Computed values

Q: What does PET-OMat-S (machine-learned potential) give for Na2MgSnSe4 (No. 82) (remark: doubtful: it relaxed to a cell whose proportions differ from the given one's by over 8%)?
A: The polycrystalline shear modulus in the Voigt-Reuss-Hill approximation is 8.26 GPa, the modulus of elasticity (Hill average) is 22.26 GPa, the elastic modulus C11 is 42.50 GPa, the elastic modulus C12 is 21.59 GPa, the elastic modulus C13 is 22.01 GPa and the elastic modulus C33 is 22.29 GPa.

Task: estimate the MACE-MPA-0 (machine-learned potential) result for Sr3Al2SnO9 (No. 164).
Answer: polycrystalline shear modulus in the Voigt-Reuss-Hill approximation 72.86 GPa, modulus of elasticity (Hill average) 188.7 GPa, elastic modulus C11 255.0 GPa, elastic modulus C12 107.6 GPa, elastic modulus C13 104.3 GPa and elastic modulus C33 237.1 GPa

Q: What does vdW-DF2 give for ordered Zn0.5Hg0.5Se (No. 8)?
A: The polycrystalline shear modulus in the Voigt-Reuss-Hill approximation is 13.85 GPa, the modulus of elasticity (Hill average) is 37.06 GPa, the maximum zone-centre vibrational frequency of the computational cell is 175.4 cm⁻¹, the mixing energy relative to ZnSe and HgSe in the P63mc structure is 21.84 meV/atom, the ν (Hill average) is 0.338 and the longitudinal wave velocity of the polycrystalline aggregate is 3.092 km s⁻¹.

Q: What does PBEsol give for ordered AgSn1.5Si0.5As3 (No. 1)?
A: The polycrystalline shear modulus in the Voigt-Reuss-Hill approximation is 21.59 GPa, the modulus of elasticity (Hill average) is 57.73 GPa, the maximum zone-centre vibrational frequency of the computational cell is 364.3 cm⁻¹, the mixing energy relative to AgSn2As3 and AgSi2As3 in the Cc structure is 5.997 meV/atom, the ν (Hill average) is 0.337 and the longitudinal wave velocity of the polycrystalline aggregate is 3.953 km s⁻¹.

Q: What does PET-OMAD-S (machine-learned potential) give for W3Ta3Al2 (No. 25)?
A: The polycrystalline shear modulus in the Voigt-Reuss-Hill approximation is 95.91 GPa, the modulus of elasticity (Hill average) is 249.0 GPa, the maximum zone-centre vibrational frequency of the computational cell is 326.0 cm⁻¹, the ν (Hill average) is 0.298, the longitudinal wave velocity of the polycrystalline aggregate is 4.741 km s⁻¹ and the aggregate shear-wave velocity VS is 2.542 km s⁻¹.

Task: estimate the vdW-DF3-opt2 result for HgGa2S2Se2 (No. 5).
Answer: polycrystalline shear modulus in the Voigt-Reuss-Hill approximation 20.87 GPa, modulus of elasticity (Hill average) 53.31 GPa and ν (Hill average) 0.277

Task: estimate the PET-MAD-S 1.6 (machine-learned potential) result for ordered Ru3Al2Si0.5Ge0.5 (No. 12).
Answer: polycrystalline shear modulus in the Voigt-Reuss-Hill approximation 115.8 GPa, modulus of elasticity (Hill average) 293.2 GPa, maximum zone-centre vibrational frequency of the computational cell 360.0 cm⁻¹, mixing energy relative to Ru3Al2Si and Ru3Al2Ge in the Cmmm structure 2.066 meV/atom, ν (Hill average) 0.266 and longitudinal wave velocity of the polycrystalline aggregate 6.492 km s⁻¹

Q: What does PET-MAD-S 1.6 (machine-learned potential) give for CaRuCuSi2 (No. 119)?
A: The polycrystalline shear modulus in the Voigt-Reuss-Hill approximation is 54.27 GPa, the modulus of elasticity (Hill average) is 139.5 GPa, the elastic modulus C11 is 179.0 GPa, the elastic modulus C12 is 63.01 GPa, the elastic modulus C13 is 86.10 GPa and the elastic modulus C33 is 147.3 GPa.

Task: estimate the PBEsol result for ordered Ba0.25Sr0.5Ca0.25O (No. 123).
Answer: polycrystalline shear modulus in the Voigt-Reuss-Hill approximation 54.04 GPa, modulus of elasticity (Hill average) 135.5 GPa, maximum zone-centre vibrational frequency of the computational cell 330.5 cm⁻¹, ν (Hill average) 0.254, longitudinal wave velocity of the polycrystalline aggregate 5.720 km s⁻¹ and aggregate shear-wave velocity VS 3.286 km s⁻¹

Task: estimate the SevenNet-0 (machine-learned potential) result for CsKLaBiSe4 (P2/m).
Answer: polycrystalline shear modulus in the Voigt-Reuss-Hill approximation 12.66 GPa, modulus of elasticity (Hill average) 33.07 GPa, maximum zone-centre vibrational frequency of the computational cell 146.2 cm⁻¹, mixing energy relative to Cs2LaBiSe4 and K2LaBiSe4 in the P2/m structure 15.73 meV/atom, ν (Hill average) 0.306 and longitudinal wave velocity of the polycrystalline aggregate 3.008 km s⁻¹

Task: estimate the PET-MAD-S 1.6 (machine-learned potential) result for TiOsRuSi (F-43m).
Answer: polycrystalline shear modulus in the Voigt-Reuss-Hill approximation 129.2 GPa, modulus of elasticity (Hill average) 327.1 GPa, elastic modulus C11 450.1 GPa, elastic modulus C12 125.0 GPa, elastic modulus C44 110.7 GPa and ν (Hill average) 0.266

Q: What does PET-OMat-S (machine-learned potential) give for ordered Hf0.5Ti0.5VO4 (No. 6)?
A: The polycrystalline shear modulus in the Voigt-Reuss-Hill approximation is 24.73 GPa, the modulus of elasticity (Hill average) is 67.39 GPa, the maximum zone-centre vibrational frequency of the computational cell is 955.0 cm⁻¹, the mixing energy relative to TiVO4 and HfVO4 in the Pmc21 structure is -0.029 meV/atom, the ν (Hill average) is 0.362 and the longitudinal wave velocity of the polycrystalline aggregate is 5.669 km s⁻¹.

Q: What does PET-OMAD-S (machine-learned potential) give for La2Pd6Sn (No. 164)?
A: The polycrystalline shear modulus in the Voigt-Reuss-Hill approximation is 27.22 GPa, the modulus of elasticity (Hill average) is 75.31 GPa, the elastic modulus C11 is 171.6 GPa, the elastic modulus C12 is 81.69 GPa, the elastic modulus C13 is 81.81 GPa and the elastic modulus C33 is 141.5 GPa.

Q: What does PET-OMat-S (machine-learned potential) give for Cd6Te3S2Se (No. 8)?
A: The polycrystalline shear modulus in the Voigt-Reuss-Hill approximation is 14.16 GPa, the modulus of elasticity (Hill average) is 38.11 GPa, the maximum zone-centre vibrational frequency of the computational cell is 251.8 cm⁻¹, the mixing energy relative to Cd6S5Se and Cd6Te5Se in the Cm structure is 17.35 meV/atom, the ν (Hill average) is 0.345 and the longitudinal wave velocity of the polycrystalline aggregate is 3.376 km s⁻¹.

Task: estimate the MEAM (force field) result for Pd3Ni7 (C2/m).
Answer: polycrystalline shear modulus in the Voigt-Reuss-Hill approximation 73.58 GPa, modulus of elasticity (Hill average) 195.2 GPa, ν (Hill average) 0.326, longitudinal wave velocity of the polycrystalline aggregate 5.383 km s⁻¹, aggregate shear-wave velocity VS 2.733 km s⁻¹ and Debye temperature ΘD from the average sound velocity 395.0 K

Task: estimate the PBEsol result for NaLiMnBr2Cl2 (No. 6).
Answer: polycrystalline shear modulus in the Voigt-Reuss-Hill approximation 11.93 GPa, modulus of elasticity (Hill average) 29.89 GPa, maximum zone-centre vibrational frequency of the computational cell 301.4 cm⁻¹, max. atomic spin moment ms 4.448 μB, mixing energy relative to Li2MnBr2Cl2 and Na2MnBr2Cl2 in the Pmm2 structure -1.507 meV/atom and ν (Hill average) 0.253

Q: What does PBEsol give for PbCd3Se2S2 (Cm)?
A: The polycrystalline shear modulus in the Voigt-Reuss-Hill approximation is 12.10 GPa, the modulus of elasticity (Hill average) is 32.85 GPa, the maximum zone-centre vibrational frequency of the computational cell is 299.5 cm⁻¹, the mixing energy relative to PbCd3S4 and PbCd3Se4 in the Cm structure is -10.07 meV/atom, the ν (Hill average) is 0.357 and the longitudinal wave velocity of the polycrystalline aggregate is 3.043 km s⁻¹.

Q: What does MACE-MPA-0 (machine-learned potential) give for ScPtPdIn (No. 216)?
A: The polycrystalline shear modulus in the Voigt-Reuss-Hill approximation is 27.34 GPa, the modulus of elasticity (Hill average) is 76.21 GPa, the elastic modulus C11 is 126.3 GPa, the elastic modulus C12 is 116.3 GPa, the elastic modulus C44 is 68.99 GPa and the ν (Hill average) is 0.394.

Task: estimate the PET-OMAD-S+D3(BJ) (machine-learned potential) result for ordered ReS0.5Te1.5 (No. 2).
Answer: polycrystalline shear modulus in the Voigt-Reuss-Hill approximation 41.00 GPa, modulus of elasticity (Hill average) 102.8 GPa and ν (Hill average) 0.254

Q: What does r2SCAN+D3(BJ) give for CdI2-type SiS2 (No. 164)?
A: The polycrystalline shear modulus in the Voigt-Reuss-Hill approximation is 33.87 GPa, the modulus of elasticity (Hill average) is 82.14 GPa, the elastic modulus C11 is 217.1 GPa, the elastic modulus C12 is 45.71 GPa, the elastic modulus C13 is 6.71 GPa and the elastic modulus C33 is 35.23 GPa.

Q: What does PBEsol give for ordered Sc0.375In0.125Al0.5N (No. 6)?
A: The polycrystalline shear modulus in the Voigt-Reuss-Hill approximation is 65.27 GPa, the modulus of elasticity (Hill average) is 173.3 GPa and the ν (Hill average) is 0.327.

Q: What does r2SCAN give for ordered Zr0.5Ti0.5GeO4 (No. 82)?
A: The polycrystalline shear modulus in the Voigt-Reuss-Hill approximation is 81.06 GPa, the modulus of elasticity (Hill average) is 216.8 GPa, the mixing energy relative to ZrGeO4 and TiGeO4 in the I41/a structure is 18.07 meV/atom, the ν (Hill average) is 0.337, the longitudinal wave velocity of the polycrystalline aggregate is 7.590 km s⁻¹ and the aggregate shear-wave velocity VS is 3.764 km s⁻¹.

Q: What does MACE-MPA-0 (machine-learned potential) give for Mo4As3P (Pm)?
A: The polycrystalline shear modulus in the Voigt-Reuss-Hill approximation is 110.1 GPa, the modulus of elasticity (Hill average) is 279.9 GPa, the maximum zone-centre vibrational frequency of the computational cell is 333.7 cm⁻¹, the mixing energy relative to MoAs and MoP in the Pnma structure is 10.15 meV/atom, the ν (Hill average) is 0.271 and the longitudinal wave velocity of the polycrystalline aggregate is 6.455 km s⁻¹.

Task: estimate the SevenNet-l3i5 (machine-learned potential) result for ordered Ta0.5Nb0.5CoP (No. 31).
Answer: polycrystalline shear modulus in the Voigt-Reuss-Hill approximation 80.41 GPa, modulus of elasticity (Hill average) 216.9 GPa, maximum zone-centre vibrational frequency of the computational cell 376.4 cm⁻¹, mixing energy relative to TaCoP and NbCoP in the Pnma structure -2.830 meV/atom, ν (Hill average) 0.349 and longitudinal wave velocity of the polycrystalline aggregate 5.948 km s⁻¹

Q: What does EAM (force field) give for PtPdNi2 (No. 166)?
A: The polycrystalline shear modulus in the Voigt-Reuss-Hill approximation is 55.68 GPa, the modulus of elasticity (Hill average) is 151.6 GPa, the elastic modulus C11 is 263.4 GPa, the elastic modulus C12 is 141.6 GPa, the elastic modulus C13 is 135.4 GPa and the elastic modulus C33 is 284.1 GPa.

Q: What does MACE-MPA-0 (machine-learned potential) give for Li3MgW2Pd18 (No. 107)?
A: The polycrystalline shear modulus in the Voigt-Reuss-Hill approximation is 58.20 GPa, the modulus of elasticity (Hill average) is 151.9 GPa, the maximum zone-centre vibrational frequency of the computational cell is 339.8 cm⁻¹, the mixing energy relative to Mg2WPd9 and Li2WPd9 in the P4/mmm structure is 0.090 meV/atom, the ν (Hill average) is 0.305 and the longitudinal wave velocity of the polycrystalline aggregate is 4.421 km s⁻¹.

Q: What does MACE-MPA-0 (machine-learned potential) give for Rb2Bi2O5 (No. 1) (remark: doubtful: the cells may differ in a second way, such as a distortion that only some of them made, so their differences needn't come from the stated change)?
A: The polycrystalline shear modulus in the Voigt-Reuss-Hill approximation is 11.99 GPa, the modulus of elasticity (Hill average) is 30.64 GPa and the maximum zone-centre vibrational frequency of the computational cell is 552.2 cm⁻¹.

Q: What does MACE-MPA-0 (machine-learned potential) give for Zr2FePtSb2 (No. 122)?
A: The polycrystalline shear modulus in the Voigt-Reuss-Hill approximation is 59.33 GPa, the modulus of elasticity (Hill average) is 157.3 GPa, the elastic modulus C11 is 229.7 GPa, the elastic modulus C12 is 115.1 GPa, the elastic modulus C13 is 107.9 GPa and the elastic modulus C33 is 235.0 GPa.

Task: estimate the PBEsol result for ordered Mg0.4Cd0.4Zn0.2S (No. 8).
Answer: polycrystalline shear modulus in the Voigt-Reuss-Hill approximation 20.04 GPa, modulus of elasticity (Hill average) 54.31 GPa, ν (Hill average) 0.355, longitudinal wave velocity of the polycrystalline aggregate 4.933 km s⁻¹ and aggregate shear-wave velocity VS 2.340 km s⁻¹

Q: What does PET-OMAD-S (machine-learned potential) give for Y4AuCu2Zn (No. 166)?
A: The polycrystalline shear modulus in the Voigt-Reuss-Hill approximation is 32.27 GPa, the modulus of elasticity (Hill average) is 84.60 GPa, the elastic modulus C11 is 120.5 GPa, the elastic modulus C12 is 53.66 GPa, the elastic modulus C13 is 50.42 GPa and the elastic modulus C33 is 120.9 GPa.

Q: What does PET-MAD-S 1.6 (machine-learned potential) give for KRhSe2 (No. 164)?
A: The polycrystalline shear modulus in the Voigt-Reuss-Hill approximation is 31.17 GPa, the modulus of elasticity (Hill average) is 79.53 GPa, the elastic modulus C11 is 114.0 GPa, the elastic modulus C12 is 42.54 GPa, the elastic modulus C13 is 33.12 GPa and the elastic modulus C33 is 91.49 GPa.

Q: What does GFN1-xTB (tight binding) give for Ag2ClBr (I-42d)?
A: The polycrystalline shear modulus in the Voigt-Reuss-Hill approximation is 5.31 GPa, the modulus of elasticity (Hill average) is 15.24 GPa, the elastic modulus C11 is 42.71 GPa, the elastic modulus C12 is 36.30 GPa, the elastic modulus C13 is 36.86 GPa and the elastic modulus C33 is 43.30 GPa.